## CaIr2GaSi in P4/nmm
SCAN+rVV10 results
DOS near EF (about ±0.2 eV): 0.302 states/eV per atom

## TaMoSe4 in Pm, 2D sheet, thickness of 2 layers
r²SCAN+D3(BJ) results
DOS near EF (about ±0.2 eV): 0.493 states/eV per atom

## Y3Au2Ga in P4/mmm, (110) surface, 5.0 Å film
SG4 results
DOS near EF (about ±0.2 eV): 1.332 states/eV per atom

## CoNi2Zn in I4/mmm, (100) surface, 5.3 Å film
LDA results
DOS near EF (about ±0.2 eV): 1.551 states/eV per atom
spin polarization ratio near the Fermi energy: -76.24 %
highest spin moment of any atom: 1.843 μ_B

## Sc4Ru3Ga in R-3m, (10-10) surface, 5.2 Å film
r²SCAN results
DOS near EF (about ±0.2 eV): 0.570 states/eV per atom

## Pd2Cu in I4/mmm, (101) surface plane, slab thickness = 13.2 Å
GGA-PBEsol results
DOS near EF (about ±0.2 eV): 1.298 states/eV per atom

## Fe2Rh6B in Fm-3m, (111) surface plane, slab thickness = 17.9 Å
HSE results
DOS near EF (about ±0.2 eV): 0.440 states/eV per atom
spin polarization ratio near the Fermi energy: 19.14 %
highest spin moment of any atom: 3.803 μ_B

## ScHf2Si2 in P4/mbm, (100) surface plane, slab thickness = 14.0 Å
GGA-PBEsol results
DOS near EF (about ±0.2 eV): 1.063 states/eV per atom